Computed values

- (10-10) trigonal Pt<sub>3</sub>Cu<sub>2</sub> surface in P-3m1, 9.4 Å film: DFT-PBEsol work function 5.18 eV
- (010) monoclinic La<sub>5</sub>YSb<sub>6</sub> surface in C2/m, 20.4 Å film: DFT-r2SCAN surface energy 1.01 J/m²
- (100) orthorhombic BaRu<sub>2</sub>O<sub>6</sub> surface in Pbam, 9.0 Å film: SevenNet-l3i5 (machine-learned potential) surface energy 0.74 J/m²
- orthorhombic SiGe in Imm2, neutral Ge vacancy (VGe) (next to 2 Ge and 2 Si), 32-atom cell, Ge-rich: DFT-r2SCAN formation energy 3.12 eV
- monoclinic NiCuS<sub>4</sub> in C2/c, 2D sheet, 1 layer: PBEsol+DMFT largest lasting moment of a d shell in the paramagnet 0.110 μB, largest instantaneous moment of a d shell 1.005 μB, mass enhancement of the quasiparticles 1.113
- (11-20) rhombohedral Cd<sub>4</sub>ZnS<sub>5</sub> surface in R3m, 4.0 Å film: DFT-HSE06 theoretical band gap 3.18 eV
- trigonal La<sub>2</sub>Ir<sub>6</sub>Zn in P-3m1: DFT-r2SCAN density 14.92 g/cm³, mean distance to the nearest neighbour 2.700 Å, lattice constant a 5.592 Å, lattice constant c 6.149 Å, mean distance from Ir to its 9 nearest neighbours 2.797 Å
- monoclinic PtSeO<sub>3</sub> in P2<sub>1</sub>/m: rev-vdW-DF2 hole mass (harmonic mean over directions) 1.702 m_e, shear modulus (Hill average) 15.85 GPa, Young's modulus (Hill average) 40.53 GPa, highest zone-centre vibration of the computed cell 758.4 cm⁻¹, Poisson's ratio (Hill average) 0.279
- tetragonal Y<sub>4</sub>ScS<sub>4</sub> in I4/m: r²SCAN+SOC formation energy -2.00 eV per atom
- (100) tetragonal CdHg<sub>2</sub>ZnS<sub>4</sub> surface in I-42m, 8.6 Å film: HISS+SOC electron affinity 5.02 eV
- cubic LiRh<sub>4</sub>GaO<sub>8</sub> in F-43m, neutral Ga antisite on the Li site (GaLi), 56-atom cell: DFT-PBEsol theoretical widest gap near the Fermi level 0.420 eV, theoretical gap between filled and empty levels 0.000 eV
- tetragonal YGaAl<sub>6</sub>N<sub>8</sub> in P-42m, neutral Al vacancy (VAl) (site 2 of 3), 32-atom cell, from the pure elements: MACE-MPA-0 (machine-learned potential) formation energy 7.19 eV